Computed values

Calculations on Ge2Mg3PdY3 [No. 189] with DFT-r2SCAN yield a resistivity at 300 K with current parallel to a of 91 uOhm cm and an electrical resistivity along the c axis at 300 K of 21 uOhm cm.
Calculations on F2OSi [No. 57] with r2SCAN and r2SCAN+rVV10 yield a high-frequency dielectric constant ε∞ of 1.98, an ionic dielectric constant ε_ion of 1.34, a real part of the refractive index of 1.41, a refractive index anisotropy (Δn) of 0.057, a sub-gap reflectivity R of 0.029 and an electronic polarisability of 3.05 Å³ per formula unit.
With DFT-r2SCAN, we obtain for lithium orthoantimonate [No. 13] (T = 300 K) a phonon thermal conductivity along the a axis of 4.0 W/(m K), a lattice thermal conductivity along the b axis of 4.2 W/(m K) and a lattice thermal conductivity along the c axis of 5.3 W/(m K).
Calculations on HfN2OZr [No. 107] with DFT-r2SCAN yield a largest longitudinal piezoelectric stress constant of 0.06 C/m2, a longitudinal d_max of 0.2 pC/N, a largest shear piezoelectric strain coefficient of 0.4 pC/N, a magnitude of the hydrostatic piezoelectric coefficient dh of 0.2 pC/N, a maximum longitudinal piezoelectric voltage coefficient of 3.3 mV m/N and a highest electromechanical coupling constant K² (thickness mode) of 0.0 %.